Crystal; Symmetry; Case; Theory; Magnetic moment [μB/atom]
CoCr2Se4; C2/m; +1.5% biaxial strain in the (001) plane; vdW-DF-C09; 1.0
FeCo7; #225; -; WC; 1.7
U2SbN2; #164; -; HSE; 0.6
BiCrBr6; #5; -; LDA (VWN); 0.4